Calculated properties

- MgTiF6 (R-3, No. 148), Sb at the Ti position (SbTi), 1 in 4: DFT-r2SCAN calculated maximum bandgap in the neighbourhood of the Fermi energy 3.913 eV, calculated HOMO-LUMO gap 0.702 eV
- In2AlGa3Te5Se (Cm): HSE06+D3 energy relative to the composition-weighted average of In2Ga4Te5Se and In2Al4Te5Se in their Cm forms 0.324 meV per atom
- Mo3Se4Te2 (Cm, No. 8): optB86b-vdW (remark: doubtful: it includes the strain energy of another functional's geometry) E_f -0.52 eV per atom
- CdHg2Zn2Se5 (Imm2, No. 44), (100) face, 6.2 Å film: DFT-HSE06 calculated Eg 1.66 eV
- Sr2PdPt3Sb4 (P-4m2, No. 115), neutral Sb-on-Sr antisite (SbSr), 30-atom cell, from the pure elements: DFT (LDA) (remark: doubtful: it includes the strain energy of another functional's geometry) formation enthalpy 3.13 eV
- SrInGeH (P3m1, No. 156), neutral In vacancy (VIn), 36-atom cell: DFT-r2SCAN mean outward relaxation of the nearest neighbours around the defect 0.240 Å, displacement d_max of the most displaced host atom 0.240 Å
- ScInAl4N6 (Cm, No. 8): PET-OMAD-S (machine-learned potential) transverse wave speed cT in a polycrystalline solid 4.401 km s⁻¹, elastic Debye temperature θD 641.9 K
- NbAu2 (P6/mmm): DFT-PBEsol electronic density of states near the Fermi level (within about 0.4 eV) 0.359 states/eV per atom
- Ga6Te5Se (Cm, No. 8), two-dimensional crystal, 2 layers: rVV10 (remark: doubtful) E_vac − E_VBM 5.03 eV
- BaCuBiSe3 (P2_1/m, No. 11), (010) face, 6.2 Å film: HSEsol calculated Eg 1.49 eV
- VFe2S4 (Cm): TM (remark: doubtful: it includes the strain energy of another functional's geometry) E_f -0.73 eV per atom
- Ag2ZnSnS3Te (P1), Se substituting for S (site 2 of 2), 1 in 15: DFT-r2SCAN ΔE_sub 0.13 eV
- HfIrAl2 (Cmcm, No. 63): r²SCAN+SOC (remark: doubtful: it includes the strain energy of another functional's geometry) E_f -0.84 eV per atom
- LaPO4 (P6_222, No. 180), Sn at the P position (SnP), 1 in 6: DD-r²SCANH net spin magnetization integrated over the cell 1 μ_B, maximum atom-resolved spin moment 0.246 μ_B
- W7Mo (R-3m, No. 166): DFT-PBEsol electronic density of states near the Fermi level (within about 0.4 eV) 0.559 states/eV per atom
- SnGe14Si (R3m), neutral Ge vacancy (site 9 of 14), 48-atom cell: DFT-r2SCAN maximum atom-resolved spin moment 0.000 μ_B